First-principles data

We ran r2SCAN+U+rVV10 on CuFe2Cl6 in Cc and found that its electron mass in a direction 3° away from the perpendicular to the b–c plane is 30 m0 and its electron effective mass along the b axis is 40 m0.